First-principles data

a-InGaZnO4 (cooling rate 3 K/ps), Zn atom (bonded to 4 O at 1.86 to 2.09 Å), defect-free quenched configuration #2; HSE06 on r2SCAN geometries (remark: such values missed their lab check; a learned potential made the glass); C_Q (e²qQ/h) of ⁶⁷Zn -27.8 MHz